Fe2AlB2 [Cmmm], neutral Fe vacancy, Fe-rich by r2SCAN -> formation energy before geometry optimization 1.78 eV, change in net magnetisation -3.8 μ_B
YCuO3 [Pbcm], neutral O vacancy, site 4c at 0.34 0.25 0, O-rich by r2SCAN -> formation energy before geometry optimization 3.24 eV, change in net magnetisation 2 μ_B
Hf2Ni12P7 [P-6], neutral P vacancy, site 1e at 2/3 1/3 0, P-rich by r2SCAN -> formation energy before geometry optimization 2.15 eV, change in net magnetisation 0.0 μ_B
chalcopyrite ZnSiAs2 [I-42d], neutral Zn vacancy, Zn-rich by r2SCAN -> formation energy before geometry optimization 2.95 eV, change in net magnetisation 0.0 μ_B
fergusonite LuNbO4 [C2/c, monoclinic], neutral vacancy on the lutetium sublattice (VLu), Lu-rich by r2SCAN -> formation energy before geometry optimization 16.91 eV, change in net magnetisation 1 μ_B
orthorhombic CuGeO3 [Pmma, orthorhombic], neutral vacancy on the copper sublattice (VCu), Cu-rich by r2SCAN+rVV10 -> formation energy before geometry optimization 4.49 eV, change in net magnetisation 1 μ_B
ScZn12 [I4/mmm, tetragonal], neutral vacancy on the zinc sublattice (VZn), site 8f at 0.25 0.25 0.25, Zn-rich by r2SCAN -> formation energy before geometry optimization 0.85 eV, change in net magnetisation 0.0 μ_B
YCu2Ge2 [I4/mmm, tetragonal], neutral vacancy on the yttrium sublattice (VY), Y-rich by r2SCAN -> formation energy before geometry optimization 4.12 eV, change in net magnetisation 0.0 μ_B
TaRuSi [Ima2, orthorhombic], neutral vacancy on the silicon sublattice (VSi), site 4b at 0.25 0.03 0.58, Si-rich by r2SCAN -> formation energy before geometry optimization 3.09 eV, change in net magnetisation 0.0 μ_B
Hf2S [P63/mmc, hexagonal], neutral vacancy on the hafnium sublattice (VHf), Hf-rich by r2SCAN -> formation energy before geometry optimization 2.93 eV
half-Heusler ScNiSb, neutral vacancy on the scandium sublattice (VSc), Sc-rich by r2SCAN -> formation energy before geometry optimization 3.77 eV
CdAl4Sb4S [R3m], neutral S vacancy, S-rich by r2SCAN+rVV10 -> formation energy before geometry optimization 4.03 eV, change in net magnetisation 0.0 μ_B
BiF5 [I4/m, tetragonal], neutral vacancy on the fluorine sublattice (VF), site 8h at 0.1 0.3 0, F-rich by r2SCAN+rVV10 -> formation energy before geometry optimization 2.20 eV, change in net magnetisation 1 μ_B
antifluorite Mg2C, neutral vacancy on the magnesium sublattice (VMg), Mg-rich by r2SCAN -> formation energy before geometry optimization 3.79 eV, change in net magnetisation 0.0 μ_B
BaSrTi2O6 [P4/mmm, tetragonal], neutral vacancy on the barium sublattice (VBa), Ba-rich by r2SCAN -> formation energy before geometry optimization 10.18 eV, change in net magnetisation 0.0 μ_B
BiSbTe3 [R3m, rhombohedral], neutral vacancy on the antimony sublattice (VSb), Sb-rich by r2SCAN+rVV10 -> formation energy before geometry optimization 1.72 eV
BaZn2Si2O7 [Cmcm], neutral O vacancy, site 16h at 0.13 0.31 0.54, O-rich by r2SCAN -> formation energy before geometry optimization 5.84 eV, change in net magnetisation 0.0 μ_B
Ho3ReB7 [Cmcm, orthorhombic], neutral vacancy on the holmium sublattice (VHo), site 4c at 0 0.24 0.25, Ho-rich by r2SCAN -> formation energy before geometry optimization 5.32 eV, ΔM_tot (excluding 4f moments) 0.0 μ_B
Rb2CdP2O7 [P21/c], neutral O vacancy, site 4e at 0.24 0.66 0.18, O-rich by r2SCAN -> formation energy before geometry optimization 5.55 eV, change in net magnetisation 0.0 μ_B
rutile TiO2 [P42/mnm, tetragonal], neutral vacancy on the titanium sublattice (VTi), Ti-rich by r2SCAN -> formation energy before geometry optimization 17.57 eV, change in net magnetisation 2 μ_B
Ti3Sn2O10 [Cmm2, orthorhombic], neutral vacancy on the oxygen sublattice (VO), site 4e at 0 0.19 0.9, O-rich by r2SCAN -> formation energy before geometry optimization 5.01 eV, change in net magnetisation 0.0 μ_B
Ag6AuSn2 [C2/c, monoclinic], neutral vacancy on the gold sublattice (VAu), Au-rich by r2SCAN -> formation energy before geometry optimization 0.90 eV, change in net magnetisation 0.0 μ_B
Ge3Si [P-4m2, tetragonal], neutral vacancy on the silicon sublattice (VSi), Si-rich by r2SCAN -> formation energy before geometry optimization 3.40 eV, change in net magnetisation 0.0 μ_B
CePd2Sn2 [P21/m, monoclinic], neutral vacancy on the palladium sublattice (VPd), site 2e at 0.79 0.25 0.0, Pd-rich by r2SCAN -> formation energy before geometry optimization 1.54 eV, change in net magnetisation 0.0 μ_B